| formula | symmetry | method | remark | net magnetic moment [μB per atom] |
|---|---|---|---|---|
| HfNiO$_{6}$W | #102 | r²SCAN+U | the magnetic order is undecided | 0.22 |
| As$_{4}$Si$_{2}$Sr$_{3}$ | #15 | r2SCAN | - | 0.00 |
| CsReO3S | #62 | r2SCAN | - | 0.00 |
| KNb$_{2}$Se$_{4}$ | #58 | r²SCAN+rVV10 | the magnetic order is undecided | 0.00 |
| MnFeGe | Pnma | r2SCAN | - | 1.80 |
| BiCa$_{2}$Pt$_{2}$ | #15 | r2SCAN | - | 0.00 |
| CaO$_{2}$Rb$_{2}$ | #72 | r²SCAN+rVV10 | - | 0.00 |
| H$_{3}$IrTh | #187 | r2SCAN | - | 0.00 |
| Fe$_{4}$LuSi$_{2}$ | #65 | r2SCAN | - | 1.28 |
| Li$_{5}$N$_{3}$Si | #5 | PBE | - | 0.00 |
| tetragonal Ba$_{2}$CoO$_{7}$Si$_{2}$ | - | r²SCAN+U | - | 0.00 |
| F$_{12}$Mn$_{5}$ | #149 | r²SCAN+U | the magnetic order is undecided | 0.76 |
| double perovskite La$_{2}$MgO$_{6}$Rh | - | PBE | - | 0.10 |
| CuMn$_{2}$Rh$_{5}$Sb$_{2}$ | #160 | r2SCAN | - | 1.02 |
| PbF2 | P4/nmm | HSE06 | - | 0.00 |
| CsClO4 | P-3m1 | r2SCAN | - | 0.00 |
| B$_{4}$C$_{2}$Ta$_{5}$ | #71 | PBE | - | 0.00 |
| Cl$_{2}$CrK | #140 | r²SCAN+U | - | 0.00 |
| YRhIn | Pnma | PBE | - | 0.00 |
| RbNaSe | Pnma | r²SCAN+rVV10 | - | 0.00 |
| CaLa$_{2}$S$_{4}$ (calcium lanthanum sulphide) | #122 | r²SCAN+rVV10 | - | 0.00 |
| HfGeS3 | P21/m | r²SCAN+rVV10 | - | 0.00 |
| D022 MoNi$_{3}$ | #139 | PBE | - | 0.00 |
| IrKPt$_{2}$S$_{6}$ | #12 | r2SCAN | - | 0.00 |